Calculated properties

## 5-atom Zn cluster on the bare, p(2×2)-reconstructed Ge(100) surface with buckled dimers, most stable structure located, not reacted with the substrate
rev-vdW-DF2 results
remark: the same calculation in r2SCAN+rVV10 missed its lab check; may include a change of the surface itself
energy cost of splitting off one atom as an isolated adatom: 0.35 eV

## 5-atom Al cluster on the bare, p(2×2)-reconstructed Si(100) surface with buckled dimers, most stable structure located, not reacted with the substrate
DFT-PBEsol results
remark: the same calculation in r2SCAN+rVV10 missed its lab check; the flat form isn't level
energy cost of splitting off one atom as an isolated adatom: 0.50 eV

## 6-atom Re nanocluster on a single-layer 1T-HfS2 nanosheet, most stable structure located, not reacted with the substrate
DFT-PBEsol results
remark: the same calculation in r2SCAN+rVV10 missed its lab check; a much lower form may have been missed; a larger cell may hold a lower, longer shape; rests on an intact structure that is metastable against reacting with the surface; the flat form isn't level
energy cost of splitting off one atom as an isolated adatom: 2.22 eV

## supported Mg cluster of 4 atoms on α-SiO2(101) (cristobalite) with 4.9 single SiOH/nm², most stable structure located, not reacted with the substrate
rev-vdW-DF2 results
remark: the same calculation in r2SCAN+rVV10 missed its lab check; may include a change of the surface itself
energy cost of splitting off one atom as an isolated adatom: 0.71 eV

## Ti_4/ML-WS2 (ML = monolayer), most stable structure located, not reacted with the substrate
rev-vdW-DF2 results
remark: the same calculation in r2SCAN+rVV10 missed its lab check; the intact adatom is only metastable; rests on an intact structure that is metastable against reacting with the surface
energy cost of splitting off one atom as an isolated adatom: 1.13 eV

## 3-atom Pd cluster on θ-TaN(0001) with a full layer of NH in the sites of the next N, most stable structure located, not reacted with the substrate
DFT-PBEsol results
remark: the same calculation in r2SCAN+rVV10 missed its lab check; rests on an intact structure that is metastable against reacting with the surface; an idealized termination
energy cost of splitting off one atom as an isolated adatom: 1.49 eV

## Sn_3 cluster on TiN(111) with NH at 100% of the next-layer N sites, most stable structure located, not reacted with the substrate
RPBE results
remark: the same calculation in r2SCAN+rVV10 missed its lab check; includes a change of depth between the clusters; an idealized termination
energy cost of splitting off one atom as an isolated adatom: 0.81 eV

## 6-atom manganese cluster on the (0001) surface of titanium, most stable structure located, not reacted with the substrate
RPBE results
remark: the same calculation in r2SCAN+rVV10 missed its lab check; a larger cell may hold a lower, longer shape; the slab's magnetism may be an artefact; a cluster changed between flat and heaped in this method; its magnetic state differs between methods
energy cost of splitting off one atom as an isolated adatom: 0.35 eV

## cluster of 5 Sn atoms on freestanding single-layer MoS2 with one S vacancy per 16 top-layer S sites, most stable structure located, not reacted with the substrate
rev-vdW-DF2 results
remark: the same calculation in r2SCAN+rVV10 missed its lab check; each separated part has a vacancy of its own; the program warned about an electronic state
energy cost of splitting off one atom as an isolated adatom: 0.19 eV